ferroelectric orthorhombic HfO<sub>2</sub>, tungsten substituting for hafnium (W<sub>Hf</sub>), charge -2, spin 1, about C1 symmetry, nucleus: Hf with 7 O at 2.06 to 2.21 Å, 3.45 Å from the atom with the most spin; r2SCAN on HSE06 geometries (remark: hardly checked against measurements for such a metal; this charge is never the stable one; the electron may be partly the host's own; the isotropic part lacks core polarization); isotropic ¹⁷⁷Hf hyperfine coupling a: 6.39 MHz; axial ¹⁷⁷Hf hyperfine coupling b (A∥ = a + 2b): 0.21 MHz